DFT results

* cadmium germanium phosphide chalcopyrite: PBEsol hole mass (harmonic mean over directions) 0.147 m_e, shear modulus (Hill average) 36.96 GPa, Young's modulus (Hill average) 94.95 GPa, elastic constant C11 109.4 GPa, elastic constant C12 55.64 GPa